First-principles data

Compound & Space group & Theory & Remark & Result \\
\hline
LaMnO4 & I41/amd & r²SCAN+U & - & paramagnetic Curie temperature θp -18 K \\
orthorhombic C4H14F5InN2 & #72 & r²SCAN+rVV10 & - & absolute value of the nuclear quadrupole coupling constant of indium 165 MHz; highest In NQR frequency 27.5 MHz \\
monoclinic C5H6O3 & #14 & r²SCAN+rVV10 & - & average Bader charge of C 0.53 e; average Bader charge of H 0.18 e; average Bader charge of O -1.24 e \\
cubic HoCd & #221 & r2SCAN & - & mean Bader basin volume V_Bader of Ho 19.3 Å^3; mean Bader basin volume V_Bader of Cd 31.4 Å^3 \\
tetragonal Cs2PaOI5 & #107 & HSE06 & - & theoretical minimum direct band gap 3.37 eV; theoretical band gap in the presence of spin-orbit coupling 2.94 eV; theoretical direct band gap with SOC 3.00 eV \\
tetragonal Ba2Nd2Cu2Ti2O11 & #123 & HSE06 & 4f levels left out & theoretical minimum direct band gap 3.35 eV \\
cubic TiRuIrAl & #216 & r2SCAN & - & mean atomic volume 14 Å3/atom \\
Ag15Nb2V3S20 & P-42m & r²SCAN+rVV10 & - & conduction-band density-of-states effective mass 8.9 mₑ; electron effective density of states (Nc) at 300 K 6.6e+20 per cm³; splitting between the lowest and second-lowest conduction bands 0.00 eV; hole effective mass 0.95 mₑ; DOS effective mass m*_DOS (holes) 1.2 mₑ; Nv at 300 K 3.4e+19 per cm³ \\